crystal	space group	system	functional	remark	result
LaTlI	P$\bar{3}$m1, no. 164	-	r²SCAN+D3(BJ)	-	direction-averaged hole mass m$_{h}$ (harmonic mean) 0.470 m_e
Zr$_{2}$TiN$_{2}$	C2/m, no. 12	(1 0 0) surface, 9.2-Å-thick slab	mBEEF	doubtful: it includes the strain energy of another functional's geometry	E$_{surf}$ 2.59 J/m^2
Pd$_{3}$Au$_{7}$	C2/m, no. 12	-	LDA	-	DOS within ~0.4 eV of E$_{F}$ 0.395 states/eV per atom
Sr$_{2}$SbBr	-	thin film exposing the (001) face, approximately 10 Å thick, {100} in cubic notation, with phosphorus replacing the outermost antimony	MS-B86bl	-	IP 3.26 eV
BeZn3Se4	I-42m	Ga substituting for Be, 1 in 4	r2SCAN	-	a 5.602 angstrom; cell parameter along the c axis 11.18 angstrom; avg. dopant–NN distance (4 neighbors) 2.535 angstrom; change in cell volume per atom 3.200 %
Cd$_{2}$SeTe	Cm, no. 8	-	HSE06	-	calculated smallest direct gap 1.306 eV
CdZn$_{7}$S$_{6}$Se$_{2}$	P3m1, no. 156	neutral interstitial Li atom, pure-element reservoirs, 48-atom supercell	SevenNet-0+D3(BJ) (machine-learned potential)	-	defect formation energy -0.82 eV
Sc$_{5}$Hf$_{3}$N$_{8}$	R$\bar{3}$m, no. 166	B atom occupying a N lattice site (next to 3 Hf and 3 Sc), 1 out of 16	PET-OMat-S (machine-learned potential)	-	substitution energy 3.50 eV
VCrFeGa	F$\bar{4}$3m, no. 216	-	TM	doubtful	DOS within ~0.4 eV of E$_{F}$ 0.646 states/eV per atom; near-E$_{F}$ spin polarization -83.60 %; largest local spin magnetic moment μ$_{spin}$ 1.931 μ_B
Zr2AuB2	Cmmm	(110) surface, 12.2 Å film	r2SCAN	-	average distance from each atom to its closest neighbor 2.228 angstrom; slab thickness between the outermost nuclei 11.28 angstrom; minimum interatomic distance 1.675 angstrom
CuMoO4	Cmcm	(100) surface, 8.4 Å film	HSE06	doubtful	net spin moment 0.17 μB/atom
IrCo$_{4}$Ni$_{3}$	P3m1, no. 156	-	MACE-MPA-0 (machine-learned potential)	-	min. optical phonon freq. at Γ (imag. as negative) 49.34 cm⁻¹
NpB$_{12}$	Fm$\bar{3}$m, no. 225	(0 0 1) surface, 11.1-Å-thick slab	v2-sregTM	-	work function 5.12 eV
Mn4Ir7Ge6	Im-3m	Mg substituting for Mn, 1 in 8	PBEsol	not the ground state	substitution energy -1.23 eV
FeCoNi6	Cmcm	-	HISS	-	largest local spin magnetic moment μ$_{spin}$ 3.422 μ_B
CoAu$_{3}$Ni$_{3}$	Imm2, no. 44	-	PBEsol	-	net spin moment 0.44 μB/atom